Relaxed structures from a DFT study of Si on Ga's site at the Sb core of the 90° Shockley partial in GaSb (F-43m)

They can include metastable forms and reference structures, such as a clean host or a free molecule. Learned potentials proposed many of the starting structures, and made any amorphous part.

The defect in the dipole's cell (Ga287Sb288Si), relaxed in r2SCAN:
576
Lattice="21.2393 -21.3152 0.0118 23.7565 21.3152 -0.032 0 0 17.3492" pbc="T T T"
Ga 24.593 -17.306 0.006
Sb 24.483 -14.649 0.003
Sb 11.874 -11.135 0.008
Sb 19.428 -11.113 0.002
Ga 21.939 -10.221 0
Sb 21.978 -7.559 0.003
Ga 24.486 -6.661 0
Ga 31.926 -6.701 0.005
Ga 9.31 -6.628 0.008
Sb 31.989 -4.059 0.017
Sb 9.221 -3.96 0.012
Sb 24.606 -4.003 0.004
Ga 4.158 -3.103 0.009
Ga 19.657 -3.12 -0.001
Ga 27.113 -3.096 -0.003
Sb 20.007 -0.471 -0.001
Sb 27.395 -0.443 0
Ga 1.251 0.454 0.028
Sb 22.846 3.097 -0.004
Sb 30.381 3.095 0.002
Sb 15.515 3.229 -0.004
Ga 32.983 3.918 0.037
Ga 17.994 4.046 -0.004
Ga 25.367 4.006 -0.001
Sb 33.057 6.605 0.015
Sb 18.067 6.679 -0.003
Sb 25.495 6.665 -0.006
Ga 35.602 7.473 -0.022
Ga 20.551 7.557 -0.01
Ga 28.015 7.553 0
Sb 20.578 10.204 -0.01
Sb 28.06 10.217 -0.009
Ga 15.612 11.041 0.012
Ga 23.064 11.102 -0.017
Ga 30.578 11.099 0
Sb 15.585 13.674 0.042
Sb 23.03 13.759 -0.022
Sb 30.558 13.77 -0.015
Ga 18.06 14.548 -0.02
Ga 25.522 14.653 -0.022
Sb 25.42 17.312 -0.029
Ga 20.393 18.157 -0.027
Ga 34.481 -3.236 0.077
Sb 3.786 -0.445 0.094
Ga 8.601 0.432 0.073
Sb 34.883 -0.632 0.242
Ga 14.949 0.668 0.336
Ga 12.659 0.659 1.337
Sb 37.578 -0.567 1.936
Sb 13.233 -3.871 1.998
Sb 11.871 3.151 2.021
Sb 28.188 -14.614 2.148
Sb 30.633 -11.085 2.139
Ga 13.176 -6.563 2.087
Ga 38.036 -3.181 2.128
Ga 15.861 -3.056 2.14
Sb 31.062 -0.49 2.111
Ga 42.527 0.475 2.149
Ga 7.031 4.062 2.117
Ga 14.284 4.143 2.128
Sb 36.876 6.509 2.131
Ga 9.418 7.6 2.094
Ga 21.771 14.631 2.144
Sb 21.667 17.288 2.137
Ga 24.135 18.191 2.135
Sb 23.787 20.85 2.138
Sb 18.377 -18.199 2.173
Ga 20.869 -17.297 2.173
Sb 20.74 -14.646 2.169
Ga 15.637 -13.826 2.17
Ga 23.234 -13.758 2.167
Sb 15.642 -11.132 2.161
Sb 23.195 -11.103 2.166
Ga 33.136 -10.267 2.152
Ga 10.622 -10.183 2.179
Ga 18.165 -10.226 2.174
Ga 25.685 -10.202 2.167
Sb 18.208 -7.55 2.181
Sb 25.716 -7.551 2.166
Sb 33.132 -7.64 2.155
Sb 10.639 -7.481 2.17
Ga 35.604 -6.757 2.235
Ga 20.736 -6.67 2.175
Ga 28.211 -6.67 2.157
Sb 5.464 -3.966 2.187
Sb 20.863 -4.006 2.185
Sb 28.307 -4.016 2.159
Ga 23.39 -3.102 2.174
Ga 30.801 -3.143 2.172
Ga 7.973 -3.024 2.223
Sb 16.41 -0.438 2.241
Sb 23.671 -0.447 2.187
Ga 18.904 0.435 2.202
Ga 5.092 0.462 2.245
Ga 26.193 0.471 2.165
Sb 34.251 2.956 2.216
Sb 4.594 3.105 2.165
Sb 19.145 3.091 2.168
Sb 26.6 3.112 2.173
Ga 36.896 3.778 2.159
Ga 21.64 3.992 2.169
Ga 29.163 3.992 2.186
Sb 21.762 6.649 2.161
Sb 29.273 6.66 2.172
Sb 14.347 6.755 2.162
Ga 31.821 7.511 2.196
Ga 16.847 7.551 2.165
Ga 24.259 7.557 2.163
Sb 16.857 10.182 2.173
Sb 24.306 10.218 2.157
Sb 31.86 10.204 2.17
Ga 19.336 11.073 2.161
Ga 26.809 11.117 2.158
Sb 19.302 13.717 2.159
Sb 26.792 13.781 2.151
Ga 29.301 14.683 2.157
Sb 35.584 -4.119 2.289
Sb 7.68 -0.358 2.41
Ga 33.593 0.337 2.368
Sb 12.67 -0.384 3.869
Ga 12.083 -2.982 4.221
Ga 38.79 0.445 4.156
Ga 10.67 4.109 4.22
Sb 10.652 6.739 4.249
Sb 22.119 -18.204 4.344
Ga 24.597 -17.304 4.345
Sb 16.966 -14.654 4.335
Sb 24.473 -14.654 4.337
Ga 19.476 -13.764 4.338
Ga 26.953 -13.764 4.332
Sb 11.881 -11.134 4.338
Sb 19.444 -11.104 4.337
Sb 26.905 -11.118 4.331
Ga 14.389 -10.178 4.32
Ga 21.952 -10.218 4.336
Ga 29.389 -10.246 4.315
Sb 21.992 -7.558 4.337
Sb 29.387 -7.614 4.325
Sb 14.411 -7.481 4.296
Ga 31.887 -6.835 4.321
Ga 24.495 -6.657 4.335
Ga 16.957 -6.621 4.349
Ga 9.394 -6.509 4.348
Sb 31.892 -4.221 4.315
Sb 39.225 -4.059 4.32
Sb 24.618 -4.001 4.335
Ga 4.125 -3.112 4.341
Ga 27.124 -3.104 4.328
Sb 3.759 -0.453 4.343
Sb 27.394 -0.45 4.322
Sb 41.322 -0.474 4.275
Ga 29.898 0.431 4.27
Ga 1.247 0.46 4.321
Sb 15.431 3.097 4.274
Sb 22.853 3.1 4.342
Sb 30.425 3.058 4.35
Sb 38.326 3.072 4.31
Sb 8.2 3.229 4.321
Ga 17.92 3.971 4.329
Ga 25.374 4.012 4.339
Ga 40.832 4.004 4.302
Sb 18.036 6.624 4.33
Sb 25.506 6.675 4.332
Ga 20.524 7.521 4.328
Ga 35.624 7.472 4.312
Ga 13.127 7.603 4.33
Ga 28.026 7.574 4.332
Sb 13.12 10.227 4.332
Sb 20.565 10.174 4.323
Sb 28.084 10.245 4.325
Ga 15.622 11.041 4.341
Ga 23.048 11.09 4.323
Ga 30.609 11.149 4.326
Sb 23.019 13.748 4.315
Sb 30.623 13.837 4.319
Ga 18.06 14.606 4.321
Ga 25.508 14.643 4.315
Sb 25.397 17.301 4.308
Ga 20.429 18.186 4.305
Sb 17.048 -3.947 4.362
Sb 9.42 -3.795 4.352
Ga 19.621 -3.097 4.353
Sb 19.968 -0.448 4.437
Ga 15.154 0.424 4.391
Ga 22.508 0.45 4.392
Ga 33.059 3.861 4.412
Sb 33.085 6.567 4.373
Sb 15.607 13.67 4.361
Ga 34.312 -3.284 4.472
Ga 8.791 0.663 4.681
Sb 33.832 -0.688 4.918
Ga 11.072 0.649 5.69
Sb 31.223 -0.65 6.278
Sb 37.728 -0.498 6.362
Ga 42.541 0.463 6.449
Sb 11.817 3.141 6.369
Ga 9.424 7.58 6.438
Sb 18.357 -18.206 6.51
Ga 20.852 -17.308 6.514
Sb 20.735 -14.651 6.513
Sb 28.182 -14.608 6.518
Ga 15.694 -13.755 6.504
Ga 23.231 -13.766 6.511
Sb 15.672 -11.082 6.488
Sb 23.191 -11.108 6.508
Sb 30.631 -11.097 6.483
Ga 10.625 -10.186 6.508
Ga 18.192 -10.204 6.504
Ga 25.681 -10.213 6.499
Ga 33.12 -10.242 6.513
Sb 25.708 -7.562 6.504
Sb 33.116 -7.616 6.518
Sb 10.639 -7.486 6.512
Sb 18.233 -7.541 6.5
Ga 35.61 -6.803 6.541
Ga 20.758 -6.662 6.506
Ga 28.203 -6.696 6.498
Ga 13.172 -6.566 6.486
Sb 28.28 -4.05 6.502
Sb 5.435 -3.995 6.501
Sb 20.889 -4.004 6.504
Sb 13.221 -3.871 6.476
Ga 30.776 -3.248 6.472
Ga 37.976 -3.165 6.471
Ga 7.934 -3.051 6.5
Ga 23.418 -3.102 6.509
Sb 23.766 -0.454 6.528
Ga 26.283 0.471 6.519
Sb 4.587 3.118 6.507
Sb 19.115 3.082 6.506
Sb 26.616 3.119 6.505
Ga 14.301 4.007 6.46
Ga 21.623 3.981 6.501
Ga 29.17 3.998 6.492
Ga 37.031 3.967 6.51
Ga 7.037 4.071 6.517
Sb 21.752 6.642 6.499
Sb 36.945 6.638 6.487
Sb 14.325 6.658 6.481
Sb 29.278 6.666 6.498
Ga 16.817 7.516 6.493
Ga 24.252 7.549 6.495
Ga 31.818 7.534 6.51
Sb 16.847 10.156 6.502
Sb 24.3 10.209 6.491
Sb 31.859 10.219 6.495
Ga 19.328 11.057 6.485
Ga 26.803 11.105 6.49
Sb 19.306 13.704 6.474
Sb 26.779 13.766 6.484
Ga 21.773 14.635 6.483
Ga 29.285 14.66 6.479
Sb 21.675 17.292 6.476
Ga 24.143 18.204 6.479
Sb 23.835 20.868 6.474
Sb 35.581 -4.178 6.581
Ga 15.814 -3.016 6.554
Sb 7.339 -0.433 6.605
Ga 18.666 0.441 6.594
Ga 4.858 0.456 6.551
Sb 34.513 3.037 6.584
Sb 16.065 -0.355 6.741
Ga 35.277 0.459 6.801
Sb 11.067 -0.415 8.2
Ga 11.721 -3.011 8.548
Ga 38.899 0.406 8.549
Sb 14.449 -7.523 8.635
Sb 39.224 -4.107 8.615
Sb 27.592 -0.453 8.621
Sb 41.394 -0.475 8.625
Ga 30.199 0.446 8.606
Sb 30.475 3.098 8.634
Ga 10.684 4.089 8.556
Sb 10.641 6.718 8.607
Ga 13.126 7.565 8.646
Ga 18.064 14.569 8.634
Sb 25.42 17.315 8.649
Ga 20.416 18.176 8.639
Sb 22.111 -18.206 8.689
Ga 24.588 -17.306 8.686
Sb 16.964 -14.65 8.679
Sb 24.481 -14.649 8.681
Ga 19.472 -13.757 8.683
Ga 26.949 -13.713 8.674
Sb 11.883 -11.109 8.685
Sb 19.442 -11.093 8.68
Sb 26.92 -11.07 8.672
Ga 14.404 -10.203 8.662
Ga 21.952 -10.208 8.678
Ga 29.413 -10.198 8.652
Sb 29.437 -7.552 8.668
Sb 21.993 -7.547 8.681
Ga 16.987 -6.653 8.673
Ga 24.503 -6.653 8.678
Ga 31.931 -6.688 8.686
Ga 9.312 -6.63 8.683
Sb 9.22 -3.961 8.687
Sb 17.113 -3.99 8.669
Sb 24.633 -3.991 8.681
Sb 31.988 -4.039 8.684
Ga 4.158 -3.101 8.686
Ga 19.666 -3.113 8.679
Ga 27.15 -3.092 8.677
Sb 20.021 -0.465 8.681
Ga 8.596 0.431 8.749
Ga 22.541 0.448 8.674
Ga 1.25 0.454 8.717
Sb 38.335 3.038 8.667
Sb 8.262 3.111 8.655
Sb 22.849 3.099 8.67
Sb 15.511 3.229 8.671
Ga 33.078 3.911 8.699
Ga 25.371 4.007 8.666
Ga 40.826 4.002 8.66
Ga 17.989 4.05 8.671
Sb 33.093 6.605 8.667
Sb 18.063 6.683 8.668
Sb 25.495 6.667 8.666
Ga 35.627 7.509 8.657
Ga 20.546 7.561 8.664
Ga 28.016 7.552 8.663
Sb 13.119 10.195 8.657
Sb 20.576 10.208 8.661
Sb 28.061 10.217 8.661
Ga 15.618 11.022 8.67
Ga 23.062 11.106 8.659
Ga 30.579 11.105 8.662
Sb 15.602 13.65 8.688
Sb 23.031 13.76 8.654
Sb 30.558 13.774 8.655
Ga 25.521 14.657 8.654
Ga 34.502 -3.272 8.804
Sb 3.787 -0.444 8.774
Ga 14.942 0.668 9.012
Sb 35.034 -0.684 9.206
Ga 12.654 0.659 10.013
Sb 37.633 -0.68 10.607
Sb 13.233 -3.869 10.675
Sb 11.87 3.151 10.696
Sb 20.738 -14.647 10.85
Sb 28.184 -14.615 10.825
Ga 15.643 -13.81 10.847
Ga 23.233 -13.756 10.847
Sb 15.648 -11.119 10.84
Sb 23.201 -11.099 10.844
Sb 30.624 -11.088 10.819
Ga 33.119 -10.262 10.836
Ga 25.692 -10.194 10.845
Sb 33.112 -7.633 10.849
Sb 10.64 -7.479 10.849
Sb 25.731 -7.541 10.846
Ga 28.228 -6.652 10.839
Ga 13.177 -6.561 10.766
Sb 28.343 -3.996 10.846
Ga 38.015 -3.294 10.8
Ga 15.861 -3.054 10.815
Ga 23.414 -3.095 10.849
Sb 23.759 -0.446 10.841
Ga 26.325 0.456 10.802
Ga 42.511 0.457 10.82
Sb 4.593 3.104 10.842
Sb 19.144 3.097 10.841
Sb 26.626 3.11 10.822
Ga 36.906 3.83 10.826
Ga 21.64 3.997 10.84
Ga 29.186 3.978 10.819
Ga 7.029 4.06 10.793
Ga 14.282 4.142 10.804
Sb 36.88 6.545 10.82
Sb 21.76 6.653 10.833
Sb 29.285 6.653 10.821
Sb 14.347 6.754 10.837
Ga 16.846 7.55 10.839
Ga 31.824 7.529 10.836
Ga 9.413 7.598 10.772
Ga 24.258 7.559 10.834
Sb 16.857 10.18 10.843
Sb 24.304 10.22 10.831
Sb 31.86 10.216 10.827
Ga 19.333 11.078 10.829
Ga 26.809 11.116 10.829
Sb 19.297 13.722 10.82
Sb 26.791 13.78 10.826
Ga 21.769 14.629 10.821
Ga 29.3 14.681 10.831
Sb 21.664 17.281 10.808
Ga 24.128 18.193 10.812
Sb 23.778 20.851 10.829
Sb 18.363 -18.209 10.855
Ga 20.854 -17.301 10.857
Ga 10.626 -10.181 10.861
Ga 18.171 -10.217 10.851
Sb 18.217 -7.542 10.859
Ga 35.612 -6.862 10.889
Ga 20.747 -6.662 10.852
Sb 5.462 -3.967 10.864
Sb 20.882 -3.998 10.861
Ga 30.846 -3.122 10.868
Ga 7.971 -3.026 10.899
Sb 31.205 -0.475 10.873
Sb 16.408 -0.436 10.913
Ga 18.9 0.44 10.874
Ga 5.086 0.459 10.928
Sb 34.264 3.025 10.922
Sb 35.597 -4.256 10.964
Sb 7.676 -0.36 11.088
Ga 33.698 0.419 11.186
Sb 12.669 -0.384 12.543
Ga 12.081 -2.982 12.896
Sb 41.241 -0.488 12.932
Sb 15.433 3.097 12.948
Ga 10.67 4.107 12.895
Sb 10.651 6.737 12.923
Sb 22.124 -18.205 13.018
Ga 24.601 -17.299 13.021
Sb 16.941 -14.685 13.012
Sb 24.48 -14.647 13.014
Ga 19.455 -13.78 13.016
Ga 26.959 -13.749 13.009
Sb 11.882 -11.137 13.025
Sb 19.437 -11.116 13.013
Sb 26.921 -11.097 13.009
Ga 14.387 -10.181 13
Ga 21.948 -10.221 13.012
Ga 29.404 -10.208 12.994
Sb 21.996 -7.56 13.013
Sb 29.423 -7.566 13.008
Sb 14.412 -7.483 12.974
Ga 24.502 -6.652 13.012
Ga 31.916 -6.721 13.018
Ga 16.957 -6.622 13.024
Ga 9.393 -6.51 13.025
Sb 31.975 -4.084 13.035
Sb 39.232 -4.092 13
Sb 24.638 -3.995 13.013
Sb 17.05 -3.947 13.034
Sb 9.419 -3.796 13.028
Ga 4.12 -3.116 13.02
Ga 19.624 -3.095 13.021
Ga 27.151 -3.09 13.016
Sb 3.751 -0.457 13.027
Sb 27.465 -0.44 13.011
Ga 38.64 0.345 12.973
Ga 22.532 0.448 13.029
Ga 1.235 0.455 13.009
Ga 29.987 0.47 13.016
Sb 38.266 3.002 12.982
Sb 22.861 3.1 13.003
Sb 30.402 3.107 13.019
Sb 8.201 3.227 12.995
Ga 17.921 3.977 13.004
Ga 25.386 4.004 12.996
Ga 40.781 3.966 12.98
Sb 18.035 6.631 13.008
Sb 33.061 6.636 13.03
Sb 25.51 6.67 12.995
Ga 20.524 7.526 13.001
Ga 35.618 7.468 13.004
Ga 13.126 7.6 13.004
Ga 28.033 7.563 12.992
Sb 13.119 10.222 13.005
Sb 20.561 10.179 12.996
Sb 28.086 10.237 12.991
Ga 15.626 11.019 13.022
Ga 23.047 11.09 12.999
Ga 30.609 11.144 12.997
Sb 15.611 13.639 13.044
Sb 23.014 13.748 12.994
Sb 30.623 13.833 12.992
Ga 18.06 14.583 12.995
Ga 25.504 14.641 12.991
Sb 25.39 17.298 12.985
Ga 20.421 18.185 12.972
Ga 34.439 -3.215 13.111
Sb 19.984 -0.446 13.093
Ga 15.153 0.424 13.064
Ga 32.988 3.965 13.067
Sb 34.948 -0.646 13.257
Ga 8.793 0.661 13.356
Ga 11.074 0.648 14.364
Sb 11.819 3.14 15.043
Sb 13.221 -3.872 15.15
Ga 42.482 0.446 15.092
Ga 14.304 4.004 15.134
Ga 9.425 7.581 15.111
Sb 18.357 -18.218 15.167
Ga 20.854 -17.311 15.182
Sb 20.732 -14.656 15.185
Sb 28.184 -14.607 15.191
Ga 15.628 -13.832 15.175
Ga 23.23 -13.763 15.185
Sb 15.641 -11.138 15.163
Sb 23.195 -11.104 15.183
Sb 30.631 -11.096 15.155
Ga 10.622 -10.187 15.188
Ga 18.165 -10.238 15.177
Ga 25.687 -10.199 15.174
Ga 33.117 -10.24 15.181
Sb 18.218 -7.565 15.173
Sb 33.117 -7.615 15.189
Sb 10.637 -7.486 15.189
Sb 25.723 -7.544 15.181
Ga 35.613 -6.817 15.219
Ga 20.744 -6.677 15.176
Ga 28.22 -6.654 15.177
Ga 13.171 -6.567 15.162
Sb 35.608 -4.205 15.249
Sb 5.436 -4.001 15.176
Sb 20.878 -4.015 15.173
Sb 28.33 -4.001 15.191
Ga 38.023 -3.198 15.172
Ga 7.933 -3.053 15.175
Ga 23.406 -3.109 15.176
Ga 30.83 -3.122 15.197
Ga 15.814 -3.016 15.226
Sb 37.522 -0.59 15.212
Sb 23.74 -0.458 15.183
Sb 31.147 -0.479 15.202
Ga 4.863 0.455 15.225
Ga 26.247 0.473 15.166
Sb 34.229 2.97 15.227
Sb 4.592 3.117 15.179
Sb 19.121 3.083 15.177
Sb 26.6 3.119 15.177
Ga 36.872 3.758 15.163
Ga 21.631 3.979 15.169
Ga 29.145 4.014 15.181
Ga 7.04 4.072 15.19
Sb 36.875 6.496 15.175
Sb 21.756 6.642 15.169
Sb 14.328 6.654 15.153
Sb 29.266 6.677 15.175
Ga 16.817 7.519 15.177
Ga 24.258 7.542 15.166
Ga 31.804 7.548 15.196
Sb 16.845 10.159 15.193
Sb 24.302 10.204 15.164
Sb 31.852 10.228 15.176
Ga 19.328 11.054 15.166
Ga 26.807 11.096 15.162
Sb 19.3 13.699 15.158
Sb 26.78 13.759 15.156
Ga 21.764 14.636 15.163
Ga 29.286 14.653 15.155
Sb 21.662 17.298 15.151
Ga 24.133 18.202 15.156
Sb 23.796 20.864 15.157
Sb 7.341 -0.435 15.281
Ga 33.699 0.325 15.342
Ga 18.673 0.441 15.255
Sb 16.07 -0.355 15.409
Sb 11.071 -0.415 16.874
Ga 11.722 -3.011 17.221
Ga 10.685 4.089 17.229
Sb 16.939 -14.685 17.347
Ga 26.95 -13.714 17.347
Sb 26.919 -11.072 17.345
Ga 14.393 -10.221 17.332
Ga 29.411 -10.201 17.324
Sb 29.432 -7.557 17.34
Sb 14.442 -7.537 17.307
Ga 16.979 -6.662 17.344
Sb 39.213 -4.131 17.326
Sb 17.106 -3.998 17.34
Sb 41.353 -0.468 17.313
Si 38.865 0.343 17.253
Ga 22.52 0.448 17.336
Ga 29.906 0.466 17.307
Sb 38.334 2.949 17.327
Sb 8.265 3.111 17.329
Ga 40.831 3.966 17.315
Sb 10.643 6.717 17.279
Ga 13.129 7.56 17.316
Sb 13.122 10.189 17.321
Sb 22.117 -18.206 17.355
Ga 19.454 -13.779 17.352
